First-principles data

* neutral Ga atom interacting with a neutral Ta atom in vacuum, lowest electronic state found, relative to the separate atoms: scalar-relativistic r2SCAN (remark: not checked against measurements; lacks spin-orbit coupling, which matters here) interaction energy (1 Å apart) 167.3 eV, interaction energy (1.1 Å apart) 105.4 eV, interaction energy (1.2 Å apart) 67.18 eV, interaction energy (1.3 Å apart) 43.02 eV, interaction energy (1.4 Å apart) 27.50 eV, interaction energy (1.5 Å apart) 17.47 eV
* neutral Os atom interacting with a neutral Pt atom in vacuum, lowest electronic state found, relative to the separate atoms: scalar-relativistic CCSD(T) (remark: not checked against measurements) interaction energy (0.45 Å apart) 7774.8 eV, interaction energy (0.5 Å apart) 5432.0 eV, interaction energy (1 Å apart) 312.1 eV
* neutral B atom interacting with a neutral Ti atom in vacuum, lowest electronic state found, relative to the separate atoms: scalar-relativistic Hartree-Fock (remark: not checked against measurements) interaction energy (1.4 Å apart) 4.940 eV, interaction energy (1.5 Å apart) 3.324 eV, interaction energy (1.6 Å apart) 1.855 eV
* neutral Cl atom interacting with a neutral Hf atom in vacuum, lowest electronic state found, relative to the separate atoms: scalar-relativistic MP2 (remark: not checked against measurements; lacks spin-orbit coupling, which matters here) interaction energy (1.6 Å apart) 5.515 eV, interaction energy (1.8 Å apart) -1.253 eV, interaction energy (2 Å apart) -4.064 eV